First-principles data

According to WC, NiAg3In6 [P3m1] has a density of states within about 0.4 eV of the Fermi level of 0.356 states/eV per atom.

At the HSE06 level, H substituting for O (site 1 of 2) in 9R-BaRuO3 [R-3m] (1 in 18) shows a density of states within about 0.4 eV of the Fermi level of 0.282 states/eV per atom.

At the TPSS level, Fe2Ru3Co4Ni [Pm] shows a density of states within about 0.4 eV of the Fermi level of 1.230 states/eV per atom, a spin polarisation near the Fermi level of -5.76 % and a largest spin moment on one atom of 2.538 μB.

At the LDA level, neutral Hf_i in Hf4Bi2AsP [P-3m1] (32-atom cell) shows a density of states within about 0.4 eV of the Fermi level of 0.380 states/eV per atom.

According to rev-vdW-DF2, 2H-Ag has a density of states within about 0.4 eV of the Fermi level of 0.277 states/eV per atom.

At the r²SCAN+rVV10 level, Pt_Ir in Sr2IrCoSi2 [P-4m2] (1 in 4) shows a density of states within about 0.4 eV of the Fermi level of 0.474 states/eV per atom.

According to HSE06, Se substituting for N (next to 4 Hf, 1 Nb and 1 Zr) in HfZr3NbN5 [I4mm] (1 in 25) has a density of states within about 0.4 eV of the Fermi level of 0.265 states/eV per atom.

At the LDA level, Ta_W in WZnAl2 [I-4m2] (1 in 9) shows a density of states within about 0.4 eV of the Fermi level of 0.228 states/eV per atom.

At the r²SCAN level, CuPtSb [Cmce] shows a density of states within about 0.4 eV of the Fermi level of 0.357 states/eV per atom.

At the r²SCAN+D3(BJ) level, Ge substituting for Si in YCuSi [Pmmm] (1 in 8) shows a density of states within about 0.4 eV of the Fermi level of 0.438 states/eV per atom.

At the r²SCAN-L level, Pd3NiSe8 [C2/m] shows a density of states within about 0.4 eV of the Fermi level of 0.420 states/eV per atom.

At the HSEsol level, neutral v_Sn (next to 3 Au and 3 Cu) in AuCuIn2Sn4 [P3m1] (32-atom cell) shows a density of states within about 0.4 eV of the Fermi level of 0.425 states/eV per atom.

According to r²SCAN, Mg5CdY8Ag2 [I4/mmm] has a density of states within about 0.4 eV of the Fermi level of 0.862 states/eV per atom and an energy of mixing from Mg3Y4Ag and Cd3Y4Ag in the P4/mmm structure of 1.938 meV/atom.

At the r²SCAN+rVV10 level, neutral v_Pd in MgScPdNi [F-43m] (32-atom cell) shows a density of states within about 0.4 eV of the Fermi level of 0.588 states/eV per atom.

At the LDA level, a neutral In-on-As antisite in InAlAsSb [Pmmn] (32-atom cell) shows a density of states within about 0.4 eV of the Fermi level of 0.382 states/eV per atom.

According to AM05, WAl12 [Im-3] has a density of states within about 0.4 eV of the Fermi level of 0.333 states/eV per atom.

At the HSE03 level, Fe_Cu (next to 4 Ag and 8 Al) in AgCu3Al12 [Fmmm] (1 in 6) shows a density of states within about 0.4 eV of the Fermi level of 0.282 states/eV per atom.

At the r²SCAN+D3(BJ)-ATM level, Hf8Ga2C3N3 [P-3m1] shows a density of states within about 0.4 eV of the Fermi level of 0.224 states/eV per atom.

According to HSE06, Fe4Si3Ge [Im-3m] (remark: doubtful) has a density of states within about 0.4 eV of the Fermi level of 0.076 states/eV per atom.

At the r²SCAN level, Mn_Co in Ti3IrCo2 [P4/mmm] (1 in 8) shows a density of states within about 0.4 eV of the Fermi level of 0.630 states/eV per atom, a spin polarisation near the Fermi level of 51.78 % and a largest spin moment on one atom of 1.532 μB.

According to HSE06, neutral v_P (5-fold site) in Sc2Ru12P7 [P-6] (42-atom cell) has a density of states within about 0.4 eV of the Fermi level of 0.394 states/eV per atom.

According to LDA, Sc4SiTe3 [I4/mmm] has a density of states within about 0.4 eV of the Fermi level of 0.488 states/eV per atom.

At the r²SCAN level, Li_Co in full-Heusler MnCo2Ge (1 in 16) shows a density of states within about 0.4 eV of the Fermi level of 0.401 states/eV per atom, a net spin moment of the cell of 40.49 μB and a largest spin moment on one atom of 3.362 μB.

According to HSE06, neutral v_Al (site 1 of 2) in Sc4AgAl3 [Pmmm] (32-atom cell) has a density of states within about 0.4 eV of the Fermi level of 0.511 states/eV per atom.